Calculated properties

We ran rev-vdW-DF2 on ordered Sn<sub>0.5</sub>Ge<sub>0.5</sub>O (space group Cm) and found that its directionally averaged hole effective mass (harmonic mean) is 1.093 mₑ.
When ordered Hf<sub>0.25</sub>Zr<sub>0.25</sub>Ti<sub>0.5</sub>O<sub>2</sub> (space group C2/m) ((100)-plane biaxial strain: -1%) is calculated with LAK, the directionally averaged hole effective mass (harmonic mean) is 2.106 mₑ.
We ran r2SCAN+D3(BJ) on MgGeO<sub>3</sub> (space group C2/m) and found that its directionally averaged hole effective mass (harmonic mean) is 2.992 mₑ.
When ordered In<sub>0.5</sub>Al<sub>1.5</sub>O<sub>3</sub> (space group R3) ((10-10)-plane biaxial strain: +1.5%) is calculated with TPSS (remark: doubtful), the directionally averaged hole effective mass (harmonic mean) is 1.701 mₑ.
We ran DFT-PBE on NaLiBi2O6 (space group R3) (remark: doubtful) and found that its directionally averaged hole effective mass (harmonic mean) is 5.162 mₑ.
When the tungsten oxide WO<sub>3</sub> (space group P2<sub>1</sub>/c) is calculated with WC (remark: doubtful), the directionally averaged hole effective mass (harmonic mean) is 2.277 mₑ.
We ran PW91 on ordered Ba<sub>0.5</sub>Ca<sub>0.5</sub>Hf<sub>0.5</sub>Ti<sub>0.5</sub>O<sub>3</sub> (space group I-4) (remark: doubtful) and found that its directionally averaged hole effective mass (harmonic mean) is 1.239 mₑ.
When the yttrium indium nitride YInN<sub>2</sub> (space group I4<sub>1</sub>/amd) is calculated with WC, the directionally averaged hole effective mass (harmonic mean) is 0.639 mₑ.
When the hafnium oxide HfO<sub>2</sub> (space group C2/m) is calculated with SCAN (remark: doubtful), the directionally averaged hole effective mass (harmonic mean) is 4.116 mₑ.
When Y<sub>2</sub>GeSiO<sub>7</sub> (space group Cm) (+2% biaxial strain in (001), no Poisson relaxation) is calculated with DFT-PBEsol (remark: doubtful), the directionally averaged hole effective mass (harmonic mean) is 2.696 mₑ.
We ran PBE+D3(BJ) on α-Si3N4 (space group P31c) (+1% biaxial strain in the (0001) plane) and found that its directionally averaged hole effective mass (harmonic mean) is 1.386 mₑ.
When MgZnSe2 (space group Cm) (+2.4% uniaxial strain along [001]) is calculated with GLLB-SC, the directionally averaged hole effective mass (harmonic mean) is 0.451 mₑ.
When the lithium titanium oxide Li<sub>4</sub>TiO<sub>4</sub> (space group Cmcm) (-1% [001] uniaxial strain) is calculated with PBE+U (remark: doubtful), the directionally averaged hole effective mass (harmonic mean) is 2.551 mₑ.
We ran DFT-PBEsol on ordered Sn<sub>0.2</sub>Si<sub>0.8</sub>C (space group P3m1) and found that its directionally averaged hole effective mass (harmonic mean) is 0.601 mₑ.
We ran mBJ on HfZrN<sub>2</sub>O (space group Cm) and found that its directionally averaged hole effective mass (harmonic mean) is 1.086 mₑ.
When Li8PbO6 (space group R-3) is calculated with DFT-r2SCAN (remark: doubtful), the directionally averaged hole effective mass (harmonic mean) is 1.609 mₑ.
We ran PBE+D3 on SiO<sub>2</sub> (space group P2<sub>1</sub>3) (+2.4% [110] uniaxial strain) (remark: doubtful) and found that its directionally averaged hole effective mass (harmonic mean) is 1.977 mₑ.
When the indium aluminum oxide InAlO<sub>3</sub> (space group P6<sub>3</sub>/mmc) (at 1.5 gigapascals) is calculated with DFT-PBEsol, the directionally averaged hole effective mass (harmonic mean) is 1.447 mₑ.
When β-Y<sub>2</sub>Si<sub>2</sub>O<sub>7</sub> (space group C2/m) (applied [010]–[100] shear of +2.25%) is calculated with DFT-PBEsol (remark: doubtful), the directionally averaged hole effective mass (harmonic mean) is 2.618 mₑ.
When the strontium tungsten oxide Sr<sub>3</sub>WO<sub>6</sub> (space group R-3) (fixed Ca<sub>3</sub>WO<sub>6</sub> cell) is calculated with DFT-r2SCAN, the directionally averaged hole effective mass (harmonic mean) is 3.179 mₑ.
We ran SCAN on Sc<sub>3</sub>Ti<sub>2</sub>N<sub>3</sub>O<sub>4</sub> (space group I-4m2) and found that its directionally averaged hole effective mass (harmonic mean) is 0.425 mₑ.
When ordered Mg<sub>0.5</sub>Zn<sub>0.5</sub>S<sub>0.5</sub>Se<sub>0.25</sub>Te<sub>0.25</sub> (space group P1) ((001)-plane biaxial strain: -1%) is calculated with DFT-PBE, the directionally averaged hole effective mass (harmonic mean) is 0.449 mₑ, the ΔE vs. the undeformed cell is 1.332 meV/atom and the average in-plane normal stress (+ tensile, − compressive) is -0.804 GPa.
We ran DFT-PBEsol on the copper gallium oxide CuGaO<sub>2</sub> (space group R-3m) (fixed CuAlO<sub>2</sub> cell) (remark: doubtful) and found that its directionally averaged hole effective mass (harmonic mean) is 0.996 mₑ.
When TiSn<sub>2</sub>Si<sub>3</sub>O<sub>12</sub> (space group P2) (+2% biaxial strain in (100), no Poisson relaxation) is calculated with DFT-PBEsol (remark: doubtful), the directionally averaged hole effective mass (harmonic mean) is 6.034 mₑ.